Within r²SCAN, an O atom (bonded to 2 In, 1 Ga and 1 Zn; 2.49 Å from the defect) at interstitial H (charge +1; as a hydroxyl; nearest metals Ga at 2.5 Å, In at 2.6 Å, In at 2.8 Å, Zn at 2.8 Å and Ga at 2.8 Å) in amorphous form of InGaZnO4 (remark: not checked against measurements; a learned potential made the glass; without the cell's charged background, about 0.2 eV higher per unit of positive charge; with the core hole its sign may differ) is found to have a ΔE_B(O 1s, initial state) with respect to the pristine-film O average of 0.66 eV and an initial-state O 1s core-level binding energy shift relative to the same atom in the defect-free structure of 0.13 eV.